Calculated properties

According to PBEsol, Sc$_2$RuIr (space group P4/mmm, #123) has a ρλ along the c-axis of 9.971 10⁻¹⁶ Ω m², a ν (Hill average) of 0.303, an isotropic aggregate V$_P$ of 5.238 km/s, a polycrystalline transverse sound velocity of 2.787 km/s and a θ$_D$^el of 367.9 K.
According to PET-MAD-S 1.6+D3(BJ) (machine-learned potential), Cs$_2$AgRhF$_6$ (space group Fm-3m, #225) has an isotropic aggregate V$_P$ of 3.672 km/s, a polycrystalline transverse sound velocity of 1.692 km/s and a θ$_D$^el of 220.0 K.
According to PBEsol, Cs$_2$Al$_2$P$_2$S (space group C2/m, #12) (+1% equibiaxial strain in (001)) has a lowest ω$_{opt}$(Γ) (< 0 if imaginary) of 51.94 cm-1.
At the HSE06 level, TiMo$_2$SiC$_2$ (space group P6$_3$/mmc, #194) shows a formation energy from the elements of -0.48 eV atom⁻¹.
According to vdW-DF3-opt1, monoclinic Na2CdGeSeS3 (space group Cm) has a formation energy from the elements of -0.83 eV atom⁻¹.
At the WC level, α-Sn shows a N(E) within ~0.2 eV of E$_F$ of 0.079 states/eV per atom.
At the r2SCAN level, Nb$_2$PtPd (space group I4/mmm, #139) shows a N(E) within ~0.2 eV of E$_F$ of 0.689 states/eV per atom, an average Fermi velocity of 5.601 10⁵ m/s, an intraband plasma frequency ω$_p$ (isotropic average) of 6.637 eV, a free-carrier plasma energy in the ab plane of 6.727 eV, a c-axis Drude plasma frequency of 6.454 eV and a direction-averaged resistivity scaling figure of merit (ρ$_{0λ}$) of 7.699 10⁻¹⁶ Ω m².
According to SOGGA, MgCdO2 (space group R3m) (remark: without LO-TO splitting) has a highest-frequency Γ mode without LO–TO splitting of 558 cm-1.
According to PET-OMAD-S+D3(BJ) (machine-learned potential), BaSWO6 (space group P3) has a C$_{44}$ of 30.26 GPa, a ν (Hill average) of 0.321, an isotropic aggregate V$_P$ of 3.734 km/s, a polycrystalline transverse sound velocity of 1.917 km/s and a θ$_D$^el of 259.7 K.
According to MACE-MPA-0 (machine-learned potential), Y$_5$AlSb$_6$ (space group R3, #146) has a C$_{44}$ of 13.21 GPa, a ν (Hill average) of 0.346, an isotropic aggregate V$_P$ of 3.926 km/s, a polycrystalline transverse sound velocity of 1.907 km/s and a θ$_D$^el of 193.4 K.
At the r2SCAN level, AcBr2I (space group Cmcm) shows a maximum first-shell bond length around bromine of 3.999 angstrom.
According to HSE06, Li3TaO4 (space group I-42m) (on the lattice of Li3VO4) (remark: without LO-TO splitting) has a highest-frequency Γ mode without LO–TO splitting of 871 cm-1.
According to PBEsol, InGaS2 (space group I4/mcm) has a theoretical bandgap energy of 0.00 eV.
According to r2SCAN, Cs$_2$La$_2$SSe$_3$ (space group P3m1, #156) has a unit-cell parameter a of 4.443 angstrom, a lattice parameter c of 16.60 angstrom, a ρ$_{calc}$ of 4.756 g/cm^3 and a ⟨d$_{NN}$⟩ of 3.159 angstrom.
According to PET-MAD-S 1.6 (machine-learned potential), LiZrIrSi (space group F-43m, #216) has a modulus of rigidity (Hill average) of 62.98 GPa, a Young's modulus E in the Hill approximation of 165.6 GPa, a C$_{11}$ of 204.8 GPa, a C$_{12}$ of 121.6 GPa, a C$_{44}$ of 83.18 GPa and a ν (Hill average) of 0.315.
At the BEEF-vdW level, BaY$_2$O$_4$ (space group Fd-3m, #227) shows a formation energy from the elements of -3.41 eV atom⁻¹.
According to r2SCAN, L12 CrPt3 (space group Pm-3m) (-0.75% biaxial strain in the (001) plane) (remark: without LO-TO splitting) has a highest-frequency Γ mode without LO–TO splitting of 215 cm-1.
At the HSE06+D3(BJ) level, MgBiSbF12 (space group P1) (+3% biaxial strain in the (001) plane, other dimensions held) shows a theoretical lowest direct bandgap of 5.265 eV, a total energy per atom referenced to zero strain of 4.408 meV/atom and a mean biaxial stress (tension positive) of 1.585 GPa.
According to HISS, Ga$_2$AlBAs$_4$ (space group R3m, #160) has a theoretical bandgap energy of 1.13 eV.
At the r2SCAN level, Ag3ZrF7 (space group Cm) (on the lattice of Ag3TiF7) shows a ⟨d$_{NN}$⟩ of 2.123 angstrom and a mean distance between the zirconium site and the 7 closest atoms of 2.057 angstrom.
At the PBEsol level, In$_4$P$_2$BiSb (space group P3m1, #156) shows a theoretical bandgap energy of 0.00 eV.
At the LDA level, In$_6$NP$_5$ (space group Pmm2, #25) shows a theoretical bandgap energy of 0.00 eV.
At the PBEsol level, MgCa$_2$F$_6$ (space group P-31m, #162) shows a volume per atom of 13.4 Å³/atom.
According to PBEsol, NbV$_2$Zn$_3$ (space group C2/m, #12) (constrained to the NbV$_2$Al$_3$ lattice) has a N(E) within ~0.2 eV of E$_F$ of 0.866 states/eV per atom.
At the HSE06 level, LaTaAsO (space group P4/nmm, #129) (constrained to the LaTaPO lattice) shows a theoretical bandgap energy of 0.00 eV.
At the r2SCAN level, InHCl$_2$ (space group R-3m, #166) shows a formation energy from the elements of -0.70 eV atom⁻¹.
According to PET-OMAD-S+D3(BJ) (machine-learned potential), In$_7$As$_2$Sb$_5$ (space group R3m, #160) has a bulk modulus B of 48 GPa.
According to HSE06, Be$_2$Zn$_4$S$_2$TeSe$_3$ (space group C2, #5) has a theoretical bandgap energy of 2.77 eV.
At the r2SCAN level, BaIrPdO6 (space group P312) (-1.6% biaxial strain in the (0001) plane) shows a magnetic moment of 0.33 Bohr magnetons per atom.
At the PBEsol level, Sr2IrRuFe2Sn4 (space group C222) (on the lattice of Sr2IrRuFe2Ge4) shows a magnetic moment of 0.25 Bohr magnetons per atom.
According to PBEsol, Ga$_3$BAs$_4$ (space group R3m, #160) (remark: without LO-TO splitting) has a highest-frequency Γ mode without LO–TO splitting of 620 cm-1.
According to BEEF-vdW, Cd5SSe4 (space group I-4) has a theoretical bandgap energy of 0.60 eV.